Simulation summary

## AgInSn2SiN4 in P21/c
r²SCAN+rVV10 results
theoretical bandgap: 1.06 eV

## Mg₅S₂Se₃ in I4/mmm
r²SCAN+rVV10 results
theoretical bandgap: 2.04 eV